Within DFT-HSE06, As substituting for Te in Rb2ZnTe2 in Ibam (1 in 12) is found to have a ΔE_sub of 1.98 eV.

Within OFR2, SnHgLa4AgMg in Pmmm is found to have an enthalpy of formation of -0.43 eV per atom.

Within DFT-HSE06, Ge(Ga) in GaPtSc in P31m (site fraction 1/9) is found to have a ΔE_sub of -0.10 eV.

InSb3S6 in P2_1/m was studied in PET-OMAD-S+D3(BJ) (machine-learned potential), where its volume equals 22.4 Å^3/atom.

Sr2ZnPBi in Cmc2_1 was studied in DFT-HSE06, where its calculated band gap equals 0.27 eV.

Within DFT-PBEsol, a neutral Se-on-Cu antisite (next to 1 Cu, 2 S, 2 Se and 2 Zr) in Cu2ZrSSeTe in P-1 (24-atom cell) (remark: doubtful: the moment doesn't fit the electron count, so bands are partly filled on this k-mesh) is found to have a total spin magnetic moment of the cell of 0.726 μB and a maximum atom-resolved spin moment of 0.214 μB.

Within DFT-PBEsol, GaAgSc in Immm is found to have a frequency of the lowest Γ-point optical mode (negative values denote imaginary frequencies) of 20.65 cm^-1.

Si(Ge) in CuZrGeAs in P4/nmm (12.5% Si doping) was studied in DFT-r2SCAN, where its length of lattice vector a equals 3.707 Å, its cell parameter along the c axis equals 9.656 Å, its mean distance between the dopant and its 8 nearest neighbours equals 2.720 Å and its relative variation of the volume per atom equals -0.383 %.

Rb2SiH5F(100) surface in I4mm (t_film = 8.6 Å) was studied in DFT-HSE06, where its electron affinity χ equals 1.41 eV.

Within DFT-HSE06, CaSrPI in R3m is found to have a length of lattice vector a of 4.416 Å and a cell parameter along the c axis of 22.98 Å.

Within DFT-r2SCAN, a neutral N interstitial in La3PdAl3Si2 in P31m (27-atom cell, from the pure elements) is found to have a ΔEf of -1.81 eV.

Within BEEF-vdW, ZnNaK2F6(110) surface in Fm-3m (t_film = 11.7 Å) is found to have an E_vac − EF of 7.86 eV.